| Formula | Space group | Case | Theory | Remark | Result | experiment |
|---|---|---|---|---|---|---|
| SrCa3Zn2 | P4mm | - | PBEsol+SOC | - | calculated energy gap 0.0 eV | - |
| zincblende cadmium selenide | F-43m, no. 216 | -1% biaxial strain in the (110) plane | bond-order (force field) | without LO-TO splitting | top zone-centre optical mode 231 1/cm | unstrained CdSe (zincblende, F-43m): zone-centre TO phonon = 169 cm⁻¹ (300 K) |